Calculated properties

We ran r²SCAN+D3(BJ) on a 2D form of Hf2ZrS2Se4 (C2/m) (1L) and found that its orientationally averaged effective hole mass (harmonic average) is 0.214 mₑ. We ran DFT-PBEsol on neutral antisite arsenic on the indium sublattice (site 3 of 4) in In4AlP2As3 (Imm2) (30-atom simulation cell, with respect to the elemental phases) and found that its defect formation energy is 1.76 eV. We ran DFT-PBEsol on Sb substituting for As (site 5 of 6) in Ga5BAs6 (P1) (1 in 24) and found that its energy of substitution is -0.01 eV. When substitutional gallium on the tantalum site in TaSi4C5 (P3m1) (substituted fraction x = 1/4) is calculated with DFT-HSE06, the average DOS within approximately ±0.4 eV of the Fermi level is 0.035 states/eV per atom. We ran DFT-PBEsol on a neutral tungsten vacancy defect in Ta4WC2N3 (P3m1) (40-atom supercell) and found that its average DOS within approximately ±0.4 eV of the Fermi level is 0.387 states/eV per atom. When substitutional barium on the lanthanum site in LaRh3Ga2 (P6/mmm) (substituted fraction x = 1/6) is calculated with DFT-r2SCAN, the length of lattice vector a is 5.670 angstrom, the lattice parameter c is 3.799 angstrom, the average distance from the dopant site to its 20 nearest neighbors is 3.453 angstrom and the atomic volume change ΔΩ/Ω0 is 0.796 %. We ran r²SCAN+rVV10 on substitutional chromium on the germanium site in CuInGeO4 (Cc) (substituted fraction x = 1/4) and found that its energy of substitution is -0.55 eV. We ran DFT-PBEsol on B2 Mo0.5W0.5 and found that its average DOS within approximately ±0.4 eV of the Fermi level is 0.546 states/eV per atom, its Hill shear modulus is 141.8 GPa, its isotropic Young's modulus in the Voigt–Reuss–Hill (VRH) scheme is 367.8 GPa, its alloy formation energy referenced to the Im-3m phases of molybdenum and tungsten is -9.562 meV/atom, its Poisson's ratio (Voigt–Reuss–Hill average) is 0.297 and its longitudinal wave velocity of the polycrystalline aggregate is 5.726 km s⁻¹. We ran DFT-PBEsol on Pt3Si (C2/m) and found that its average DOS within approximately ±0.4 eV of the Fermi level is 0.328 states/eV per atom. When a neutral aluminum vacancy defect in Gd3AlO6 (Cmc21) (40-atom supercell) is calculated with DFT-HSE06 (remark: doubtful), the calculated maximum bandgap in the neighbourhood of the Fermi energy is 3.572 eV, the calculated energy of the lowest unoccupied state relative to the highest occupied state is 0.155 eV, the net magnetic moment of the simulation cell (spin only) is 81 Bohr magnetons and the highest spin moment of any atom is 6.929 Bohr magnetons. We ran PET-MAD-S 1.6 (machine-learned potential) on ordered Zr0.6Ti0.4N (Immm) and found that its compression modulus is 225 GPa. When Au3AgZn4 (R-3m) is calculated with DFT-r2SCAN, the length of lattice vector a is 4.449 angstrom, the lattice parameter c is 21.82 angstrom, the D_calc is 12.79 g/cm³, the average nearest-neighbor distance ⟨dNN⟩ is 2.695 angstrom and the shortest interatomic distance is 2.679 angstrom. When Cu2ZnO4 (I41/amd) is calculated with evGW@r²SCAN (remark: not the ground state; doubtful), the calculated maximum bandgap in the neighbourhood of the Fermi energy is 2.308 eV and the calculated energy of the lowest unoccupied state relative to the highest occupied state is 2.308 eV. We ran DFT-HSE06 on a 2D form of WMo2Se3Te3 (remark: doubtful) and found that its EA is 3.42 eV. We ran TM on Mg substituting for Ag in AgCuGa4 (P4/mmm) (1 in 4) (remark: doubtful: it includes the strain energy of another functional's geometry) and found that its energy of substitution is 0.28 eV. In the lab, Au3Cu (phase not stated) shows a formation enthalpy of -16.1 kJ/mol (298 K). We ran DFT-HSE06 on Au3Cu (R-3m) (remark: doubtful: it includes the strain energy of another functional's geometry) and found that its formation energy per atom is -0.02 eV per atom. We ran PET-OMat-S (machine-learned potential) on Bi substituting for Hf (13-fold site) in Hf3Te2 (I4/mmm) (1 in 15) (remark: doubtful: it includes the strain energy of another functional's geometry) and found that its energy of substitution is 1.32 eV. We ran DFT-r2SCAN on the (110) facet of ordered PdIn0.5Al0.5 (P4/mmm) (8.6-Å-thick slab) and found that its average nearest-neighbor distance ⟨dNN⟩ is 2.614 angstrom, its film thickness t from the outermost nuclear positions is 6.893 angstrom and its shortest interatomic distance is 2.498 angstrom. When the (100) facet of RbNa2SbO4 (I-42m) (14.9-Å-thick slab) is calculated with DFT-HSE06, the EA is 3.23 eV. We ran r²SCAN+SOC on substitutional gold on the palladium site in Mg2YPd (Cmcm) (substituted fraction x = 1/6) and found that its average DOS within approximately ±0.4 eV of the Fermi level is 0.529 states/eV per atom. When substitutional zinc on the aluminum site in Mg4AlSn (P4/mmm) (substituted fraction x = 1/4) is calculated with LAK, the energy of substitution is -0.07 eV. We ran HSE12s on Ti3Co2Si3 (Cmcm) and found that its atomic volume is 13.1 A^3/atom. When the (110) facet of Hf2TaIr (P4/mmm) (4.6-Å-thick slab) is calculated with HSEsol (remark: doubtful: it includes the strain energy of another functional's geometry), the surface energy per unit area is 1.98 J/m². We ran DFT-r2SCAN on Pb substituting for Cu (site 2 of 2) in famatinite Cu3SbS4 (I-42m) (1 in 12) and found that its average DOS within approximately ±0.4 eV of the Fermi level is 0.314 states/eV per atom.